Computed values

DFT-r2SCAN predicts that Zr2Ru3PdSi3 (Amm2) has a cell volume per atom of 15.2 Å³/atom. AM05 gives tetragonal Sc3Y5 (P4mm, no. 99) a density of states within about 0.4 eV of the Fermi energy of 1.784 states/eV per atom. TASK predicts that trigonal GaInMn2La6S14 (P3, no. 143) (remark: not the ground state) has a largest atomic spin magnetic moment of 4.497 Bohr magnetons. vdW-DF2 gives a neutral Y vacancy defect (Vac_Y) in hexagonal YLaO3 (P-6m2, no. 187) (30 atoms per supercell) a total magnetic moment per cell of 3 Bohr magnetons and a largest atomic spin magnetic moment of 0.215 Bohr magnetons.